crystal, symmetry, functional, heat of formation [eV atom⁻¹]
Mn2Al, I4/mmm, DFT-r2SCAN, -0.19
V5Sb4, "I4/m, No. 87", DFT-r2SCAN, -0.21
Bi3SbO7, P-1, r2SCAN+rVV10, -1.48
CaTiGeO5, "C2/c, No. 15", DFT-r2SCAN, -2.86
Zn2Co3O8, P63mc, DFT-r2SCAN, -1.29
HoNiGe, Pnma, DFT-r2SCAN, -0.85
LiPrGe2, Pnma, DFT-r2SCAN, -0.76
Bi5Ir2O12, "C2/m, No. 12", DFT-PBEsol, -1.11
WIr2, "Pnma, No. 62", DFT-r2SCAN, -0.37
Ba3Mn2RuO9, "R3m, No. 160", r2SCAN+U, -2.39
Pd6Tl2B, "P4/mmm, No. 123", DFT-r2SCAN, -0.26
PaZn3, P63/mmc, DFT-r2SCAN, -0.06